DFT results

SiC$_3$ [P-4m2, #115] by revPBE => volume 8.2 Å³ per atom